First-principles data

ordered Ga0.5Al0.5P [P-4m2], Hg_Ga defect, on 1 of 8 sublattice sites by SevenNet-0 (machine-learned potential) => substitutional energy 1.4 eV
In5GaN6 [P31m], Zn substituting for In (site 2 of 2), 1 in 15 by WC (remark: doubtful: it includes the strain energy of another functional's geometry) => substitutional energy 1.3 eV
In2AlAs2Sb [Imm2], Pb_In defect (next to 4 As), on 1 of 10 sublattice sites by PBE (remark: doubtful: it includes the strain energy of another functional's geometry) => substitutional energy 0.9 eV
trigonal Se [P3121], I substituting for Se, 1 in 27 by r²SCAN+D4 (remark: doubtful: it includes the strain energy of another functional's geometry) => substitutional energy 0.9 eV